First-principles data

Within harmonic transition-state theory on optB88-vdW//rev-vdW-DF2, the reaction AlClI3* → AlClI2* + I* on Al-terminated Al3Ta(110) (remark: the same calculation in rev-vdW-DF2 missed its lab check on barriers; a bond is so stretched that an adsorbate may be little more than its pieces) is found to have a log10 of the forward rate constant in s⁻¹ at 200 °C of 12.0, a log10 of the forward rate constant in s⁻¹ at 300 °C of 12.0 and a log10 of the forward rate constant in s⁻¹ at 400 °C of 12.0.
RhCl(CO)2* → Rh(CO)2* + Cl* on Rh(111) already carrying 6.0 × 10¹⁴ H adatoms/cm² (1.01 nm² cell) was studied in harmonic transition-state theory on RPBE//rev-vdW-DF2 (remark: may be too fast, as any rise to the separated fragments isn't counted), where its log10 of the forward rate constant in s⁻¹ at 200 °C equals 10.0, its log10 of the forward rate constant in s⁻¹ at 300 °C equals 10.4, its log10 of the forward rate constant in s⁻¹ at 400 °C equals 10.7 and its log10 of the unblocked reaction probability per gas-surface encounter at 300 °C (no blocking by the layer) equals 0.0.
Within harmonic transition-state theory on optB88-vdW//rev-vdW-DF2, the formation of Al(Cp)* and N(CH3)2* from Al(N(CH3)2)(Cp)* over the mixed Al/Ir-terminated (110) facet of IrAl (remark: the same calculation in rev-vdW-DF2 missed its lab check on barriers; the barrier may be far too high, as the path may not begin at the reactant's lowest pose) is found to have a log10 of the forward rate constant in s⁻¹ at 200 °C of 3.3, a log10 of the forward rate constant in s⁻¹ at 300 °C of 5.1, a log10 of the forward rate constant in s⁻¹ at 400 °C of 6.4 and a log10 of the reverse rate constant in s⁻¹ at 300 °C, per site at unit coverages of 7.2.
Within harmonic transition-state theory on optB88-vdW//rev-vdW-DF2, the reaction CO2* → CO* + O* on Ni-terminated δ-Ni2Si(100) (axes b < a < c) (remark: the same calculation in rev-vdW-DF2 missed its lab check on barriers) is found to have a log10 of the forward rate constant in s⁻¹ at 200 °C of 8.5, a log10 of the forward rate constant in s⁻¹ at 300 °C of 9.3, a log10 of the forward rate constant in s⁻¹ at 400 °C of 9.8, a log10 of the reverse rate constant in s⁻¹ at 300 °C, per site at unit coverages of -0.3 and a log10 of the reactive uptake coefficient per gas-surface collision at T = 300 °C of -3.5.
the reaction CH3CH2CH2CH* → CH3CH2CH2C* + H* on Si-terminated C54-TiSi2(111) was studied in harmonic transition-state theory on r2SCAN+rVV10//rev-vdW-DF2 (remark: the same calculation in rev-vdW-DF2 missed its lab check on barriers), where its log10 of the forward rate constant in s⁻¹ at 200 °C equals 7.8, its log10 of the forward rate constant in s⁻¹ at 300 °C equals 8.8, its log10 of the forward rate constant in s⁻¹ at 400 °C equals 9.5 and its log10 of the reverse rate constant in s⁻¹ at 300 °C, per site at unit coverages equals 8.3.
the loss of one Si atom from adsorbed SiN(CH3)2 to the Mo(111) surface, leaving N(CH3)2* and Si* was studied in harmonic transition-state theory on rev-vdW-DF2 (remark: this method missed its lab check on barriers), where its log10 of the forward rate constant in s⁻¹ at 200 °C equals 9.9, its log10 of the forward rate constant in s⁻¹ at 300 °C equals 10.6, its log10 of the forward rate constant in s⁻¹ at 400 °C equals 11.0 and its log10 of the reverse rate constant in s⁻¹ at 300 °C, per site at unit coverages equals 6.5.
dissociation of adsorbed SiF3N(CH3)2 into adsorbed SiF2N(CH3)2 and an adsorbed F atom on Si-terminated IrSi(011) (axes b < a < c) was studied in harmonic transition-state theory on rev-vdW-DF2 (remark: this method missed its lab check on barriers; the saddle is mainly another motion than the bond's breaking), where its log10 of the forward rate constant in s⁻¹ at 200 °C equals 10.5, its log10 of the forward rate constant in s⁻¹ at 300 °C equals 10.7, its log10 of the forward rate constant in s⁻¹ at 400 °C equals 10.9, its log10 of the reverse rate constant in s⁻¹ at 300 °C, per site at unit coverages equals -3.1 and its log10 of the reactive uptake coefficient per gas-surface collision at T = 300 °C equals -0.1.
Within harmonic transition-state theory on r2SCAN+rVV10//rev-vdW-DF2, scission of chemisorbed Ru(OH) into adsorbed RuO and adsorbed H on CsCl-type RuSi(110) with Ru/Si termination (remark: the same calculation in rev-vdW-DF2 missed its lab check on barriers) is found to have a log10 of the forward rate constant in s⁻¹ at 200 °C of -3.2, a log10 of the forward rate constant in s⁻¹ at 300 °C of -0.5, a log10 of the forward rate constant in s⁻¹ at 400 °C of 1.3 and a log10 of the reverse rate constant in s⁻¹ at 300 °C, per site at unit coverages of 4.6.